First-principles data

the reaction CH3CH(CH3)OH* → CH3CH(CH2)OH* + H* on Rh(111) precovered with 1.9 acac per nm², 1.57 nm² cell, acac: acetylacetonate | optB88-vdW//rev-vdW-DF2 (remark: the same calculation in rev-vdW-DF2 missed its lab check on clean surfaces' barriers; the clean surface's cell may differ in width) | E_TS(covered) − E_TS(clean), both relative to the gas phase: -0.21 eV
*H2O → *OH + *H on CO*-precovered Ir(111), 7.8 CO* nm⁻², in-plane cell area 1.03 nm² | RPBE//rev-vdW-DF2 (remark: the layer rearranges into a higher form than its reference, and a lower one may exist; it binds differently on the clean surface) | E_TS(covered) − E_TS(clean), both relative to the gas phase: 0.60 eV
the reaction Ru(C2H5)Cp(CO)2* → Ru(C2H5)(CO)2* + (Cp)* on Ru(10-15) precovered with 4.1 C2H5 per nm², 1.69 nm² cell | rev-vdW-DF2 (remark: this method missed its lab check on clean surfaces' barriers; the barrier may be far too high, as the path may not begin at the reactant's lowest pose; the saddle has no imaginary mode on a rigid slab; DFT didn't follow the whole path; it binds differently on the clean surface; the clean surface's value is doubtful) | E_TS(covered) − E_TS(clean), both relative to the gas phase: 1.87 eV